CoAg in P-6m2, -2% biaxial strain in the (11-20) plane by GGA-PBEsol (remark: doubtful) => energy relative to the unstrained structure 8.554 meV per atom
SnBi2P2I2 in R3m by r²SCAN (remark: doubtful: it includes the strain energy of another functional's geometry) => formation energy 0.03 eV/atom
TiCu in P4/nmm, -3% biaxial strain in the (001) plane by PET-MAD-S 1.6 (machine-learned potential) => energy relative to the unstrained structure 13.79 meV per atom, average in-plane normal stress (+ tensile, − compressive) -4.903 GPa
LaNbSe$_6$, free-standing 2D crystal by GGA-PBE => density of states N(E) averaged over approximately E$_F$ ± 0.2 eV 0.408 states/eV per atom
Sn3GeO4 in Cm by GGA-PBEsol (remark: doubtful: the cell's symmetry or starting geometry may have kept it from a lower structure) => directional harmonic mean hole mass ⟨1/m$_h$*⟩⁻¹ 0.971 m₀
TaWMo$_2$N$_4$ in P3m1, #156, uniaxially strained by -0.5% along [0001] by GGA-PBE => calculated energy band gap 0.00 eV
SnPtS$_4$ in C2/m, #12, under biaxial strain of +2% in the (100) plane, other dimensions fixed by PBE+D3(BJ) => average electron effective mass 0.42 m₀
BiCu$_2$InO$_4$ in P2/m, #10 by MACE-MPA-0 (machine-learned potential) => average volume per atom 15.7 Å^3/atom
CrSSe in P3m1, #156, -1.5% (0001) biaxial strain by rev-vdW-DF2 => a 3.331 Å, unit-cell parameter c 5.658 Å, crystallographic density D$_x$ 4.980 g/cm^3, average nearest-neighbour interatomic distance 2.368 Å, min. Se–1NN distance 2.498 Å, longest center-to-vertex distance in the Se coordination polyhedron 2.498 Å
YLuCl$_6$ in C2, #5, uniaxially strained by -0.5% along [100] by PBE+D3(BJ) => a 6.735 Å, b lattice parameter 11.71 Å, unit-cell parameter c 6.375 Å, crystallographic density D$_x$ 3.360 g/cm^3, average nearest-neighbour interatomic distance 2.600 Å, min. Cl–1NN distance 2.592 Å
SiO$_2$ in Ima2, #46, +1.5% (100) biaxial strain by r²SCAN => average electron effective mass 0.61 m₀; vs measured: SiO2 (amorphous): electron mass = 0.5 m_e (film, tunnelling effective mass, thermally grown thin oxide, Fowler-Nordheim tunnelling)
YNbO4 in P21/c, +2.4% biaxial strain in the (001) plane, other dimensions held by GGA-PBEsol => energy relative to the unstrained structure 16.33 meV per atom, average in-plane normal stress (+ tensile, − compressive) 8.361 GPa
ordered Hf$_{0.375}$Ti$_{0.625}$Si in Pmm2, #25, pressure: 10 GPa by r2SCAN+rVV10 => density of states N(E) averaged over approximately E$_F$ ± 0.4 eV 0.467 states/eV per atom
Au$_5$Cu$_3$Sn$_8$ in P$\bar{3}$m1, #164 by PET-OMat-S (machine-learned potential) => elastic stiffness c44 28.88 GPa, Hill-averaged Poisson ratio 0.348, aggregate compressional wave velocity V$_P$ 3.247 km/s, S-wave velocity of the polycrystalline material 1.569 km/s, Debye temperature derived from elastic moduli 186.9 K
La$_2$ReO$_5$ in I4/m, #87, uniaxially strained by -0.5% along [110] by PET-OMAD-S (machine-learned potential) => energy relative to the unstrained structure 0.209 meV per atom, stress along the uniaxial loading direction (positive for tension) -0.891 GPa
GeSi$_2$N$_4$ in Cc, #9 by LDA => calculated energy band gap 3.21 eV
AuCdSi in Fmmm by GGA-PBEsol => crystallographic density D$_x$ 10.16 g/cm^3, average nearest-neighbour interatomic distance 2.675 Å, a 5.580 Å, b lattice parameter 8.271 Å, unit-cell parameter c 9.564 Å, mean bond length between the Au site and its 10 nearest neighbours 2.792 Å
MgSnTa2O8 in Amm2, +1% biaxial strain in the (010) plane by GGA-PBE => longest center-to-vertex distance in the Ta coordination polyhedron 2.157 Å, out-of-plane strain ε$_⊥$ for the (010) orientation -0.728 %
CsCl-type RuAl by GGA-PBE => bulk modulus B 205 GPa; vs measured: bulk modulus = 208 GPa
HfTi3O8 in C2/m, +0.75% shear strain between [100] and [010] by GW (G0W0@PBE) (remark: doubtful: differences from other cells or methods may come from unequal k-meshes, smearings or other settings) => calculated energy band gap 3.34 eV
Ge5SiN8 in F-43m, +3% uniaxial strain along [111] by PBE+D3(BJ) (remark: doubtful) => directional harmonic mean hole mass ⟨1/m$_h$*⟩⁻¹ 1.000 m₀
AlNbO$_4$ in P$\bar{4}$m2, #115, with the lattice vectors of GaNbO$_4$ by GGA-PBEsol => calculated min. direct gap 2.180 eV
La3TiAl2O9 in Cmmm, +1.6% biaxial strain in the (001) plane, other dimensions held by WC => calculated energy band gap 0.00 eV
alpha-NaCoO$_2$, uniaxially strained by -4.5% along [0001] by GGA-PBEsol => a 2.917 Å, unit-cell parameter c 14.69 Å, crystallographic density D$_x$ 5.243 g/cm^3, average nearest-neighbour interatomic distance 2.010 Å, min. Na–1NN distance 2.267 Å, longest center-to-vertex distance in the Na coordination polyhedron 2.267 Å; vs measured: unstrained NaCoO2 (rhombohedral, ABCABC oxygen packing, R-3m): a = 2.88, c = 15.58 Å (powder)